Compound	Case	Functional	Remark	Result
clausthalite (lead selenide)	Zn interstitial (Znᵢ)	DD-RSH-CAM	a further charge may be stable; a lower state may be missing; this method missed its lab check	highest stable charge state 2 e; lowest thermodynamically stable charge state 0.00 e
reaction H2* + Cl* → HCl* + H* on Al-terminated γ-TiAl(110) precovered with 11.0 Cl per nm²	simulation cell of 1.37 nm² in the surface plane	rev-vdW-DF2	this method missed its lab check on clean surfaces' barriers; the surface itself rearranges; the layer rearranges into a lower form than its reference; the layer has a lower arrangement that the search missed; the barrier may be too high, as the path starts above the reactants' lowest state; may include a further rebuilding of the surface; the layer is metastable	activation barrier with respect to the separately adsorbed reactants 2.97 eV